Computed values

ordered Zn0.5Cd0.5S0.25Se0.25Te0.5 in C2, 1 + 1 superlattice; HSE06; mean bond length at the Zn site for 4-fold coordination: 2.557 angstrom; mean bond length at the Cd site for 4-fold coordination: 2.709 angstrom